Simulation summary

1. SiO2(101) (α-cristobalite, single SiOH: 4.9 nm⁻²), C atom (in a molecule with no bond to the surface; bonded to 2 H, N and C; one of 2 alike) of intact adsorbed SiMe3(NEt2), adsorption density 0.61 nm⁻²: PBEsol ΔSCF on r2SCAN+rVV10 geometries (remark: not checked against measurements) core-level C 1s binding-energy shift (relative to C bonded to 2 H, N and C in gaseous SiMe3(NEt2)) -0.06 eV
2. cyclo[C(CHCH)CHCHCHCHCH]* + * → cyclo[C(CHCH)CCHCHCHCH]* + H* over Mo(321): RPBE//rev-vdW-DF2 (remark: not checked against measurements) reaction energy at infinite separation of the adsorbed species 0.13 eV
3. polar Pca2₁ HfO2 with cation-site fractions of 12.5% Sc and 12.5% Ta, unstressed, a single quasi-random Hf24Sc4Ta4O64 supercell, uniform P reversal in which polar and spacer layers trade places: HSE06 on r2SCAN+rVV10 geometries calculated energy gap (at the transition state) 5.62 eV
4. Ti(C2H5)F3* -> Ti(C2H4)F3* + H* on γ-TiAl(110) with Al termination: rev-vdW-DF2 (remark: this method missed its lab check; the barrier may be too low, as DFT didn't follow the whole path) ETS − EIS, with the adsorbed reactant as initial state 0.74 eV